First-principles data

NaTeF5 (space group Cm) by r2SCAN meta-GGA → mean longitudinal optical phonon energy ħω_LO 42 meV